Simulation summary

Task: estimate the PBEsol result for MoRh3Al2 (P4/mmm).
Answer: lowest optical phonon frequency at Γ (imaginary shown as negative) 116.5 1/cm

Task: estimate the PBEsol result for VPtGa (I4mm).
Answer: lowest optical phonon frequency at Γ (imaginary shown as negative) 116.0 1/cm

Task: estimate the PBEsol result for Ti3VC2P2 (P3m1).
Answer: lowest optical phonon frequency at Γ (imaginary shown as negative) 163.1 1/cm

Q: What does PET-OMAD-S (machine-learned potential) give for CaRuRhC$_{2}$ (I-4m2)?
A: The lowest optical phonon frequency at Γ (imaginary shown as negative) is 77.91 1/cm.

Task: estimate the PBEsol result for Zr2PtSi2 (P4/mbm).
Answer: lowest optical phonon frequency at Γ (imaginary shown as negative) 83.47 1/cm

Task: estimate the PBEsol result for CaAu2Al (Pnma).
Answer: lowest optical phonon frequency at Γ (imaginary shown as negative) -25.66 1/cm

Q: What does PET-MAD-S 1.6 (machine-learned potential) give for Cu2SnS3 (Cmc21)?
A: The lowest optical phonon frequency at Γ (imaginary shown as negative) is 53.49 1/cm.

Task: estimate the PET-OMat-S (machine-learned potential) result for InCdTiCl6 (P312).
Answer: lowest optical phonon frequency at Γ (imaginary shown as negative) 30.12 1/cm

Task: estimate the PET-OMAD-S+D3(BJ) (machine-learned potential) result for In$_{4}$GaN$_{5}$ (Imm2).
Answer: lowest optical phonon frequency at Γ (imaginary shown as negative) 74.33 1/cm

Task: estimate the PBEsol result for Hf$_{2}$Pt$_{3}$Pd (P4mm).
Answer: lowest optical phonon frequency at Γ (imaginary shown as negative) 70.08 1/cm

Task: estimate the PET-OMAD-S (machine-learned potential) result for Y3CBi (P4/mbm) (remark: doubtful).
Answer: lowest optical phonon frequency at Γ (imaginary shown as negative) 82.80 1/cm

Q: What does rVV10 give for Hf$_{4}$PtS$_{10}$ (C2/m)?
A: The lowest optical phonon frequency at Γ (imaginary shown as negative) is 38.46 1/cm.

Q: What does PBEsol give for Hf$_{3}$RhCu$_{2}$ (P4/mmm)?
A: The lowest optical phonon frequency at Γ (imaginary shown as negative) is 59.32 1/cm.

Task: estimate the PBEsol result for Ba$_{2}$HgO$_{2}$Br$_{2}$ (C2/m).
Answer: lowest optical phonon frequency at Γ (imaginary shown as negative) 61.29 1/cm

Task: estimate the PBEsol result for Cr$_{2}$InCl$_{6}$ (P-31m).
Answer: lowest optical phonon frequency at Γ (imaginary shown as negative) 54.41 1/cm

Task: estimate the PBEsol result for Nb$_{2}$WMo$_{3}$ (Cmmm).
Answer: lowest optical phonon frequency at Γ (imaginary shown as negative) 127.1 1/cm

Q: What does PBEsol give for Y$_{5}$P$_{4}$Sb (R-3m)?
A: The lowest optical phonon frequency at Γ (imaginary shown as negative) is 71.79 1/cm.

Q: What does PBEsol give for CaLaNiCu (Amm2)?
A: The lowest optical phonon frequency at Γ (imaginary shown as negative) is 86.37 1/cm.

Task: estimate the MACE-MPA-0 (machine-learned potential) result for Ti$_{5}$PtZn$_{2}$ (I4/mmm).
Answer: lowest optical phonon frequency at Γ (imaginary shown as negative) 67.29 1/cm

Task: estimate the PBEsol result for Au$_{2}$GaSb (I-42d).
Answer: lowest optical phonon frequency at Γ (imaginary shown as negative) 28.28 1/cm

Q: What does PBEsol give for V$_{2}$CGe (R3m)?
A: The lowest optical phonon frequency at Γ (imaginary shown as negative) is 146.8 1/cm.

Q: What does PBEsol give for MgSbSe$_{2}$Br (C2/m)?
A: The lowest optical phonon frequency at Γ (imaginary shown as negative) is 44.28 1/cm.

Q: What does EAM (force field) give for Ta8Ag (I4/mmm)?
A: The lowest optical phonon frequency at Γ (imaginary shown as negative) is 64.96 1/cm.

Task: estimate the PET-MAD-S 1.6 (machine-learned potential) result for Cs2MgBr4 (I4/mmm).
Answer: lowest optical phonon frequency at Γ (imaginary shown as negative) 41.91 1/cm

Q: What does PBEsol give for TiTa$_{8}$ (I4/mmm)?
A: The lowest optical phonon frequency at Γ (imaginary shown as negative) is 71.55 1/cm.

Task: estimate the MACE-MPA-0 (machine-learned potential) result for Ba2Sr6Ca (C2/m).
Answer: lowest optical phonon frequency at Γ (imaginary shown as negative) 34.80 1/cm

Q: What does EAM (force field) give for Pt$_{5}$Pd$_{3}$ (P4/mmm)?
A: The lowest optical phonon frequency at Γ (imaginary shown as negative) is 40.97 1/cm.

Q: What does PET-OMAD-S (machine-learned potential) give for Ti$_{2}$Rh$_{3}$ (I4/mmm)?
A: The lowest optical phonon frequency at Γ (imaginary shown as negative) is 87.85 1/cm.

Q: What does PBEsol give for TaMn$_{5}$Al$_{4}$ (P4/mmm)?
A: The lowest optical phonon frequency at Γ (imaginary shown as negative) is 79.93 1/cm.

Q: What does PET-OMAD-S (machine-learned potential) give for Ga$_{4}$AlPSb$_{4}$ (R3m)?
A: The lowest optical phonon frequency at Γ (imaginary shown as negative) is 32.15 1/cm.

Task: estimate the EAM (force field) result for MgAuAg$_{3}$ (Cmcm) (remark: doubtful: it relaxed to a cell whose proportions differ from the given one's by over 8%).
Answer: lowest optical phonon frequency at Γ (imaginary shown as negative) 60.25 1/cm

Task: estimate the MACE-MPA-0 (machine-learned potential) result for Pd4P (I41/a).
Answer: lowest optical phonon frequency at Γ (imaginary shown as negative) 72.41 1/cm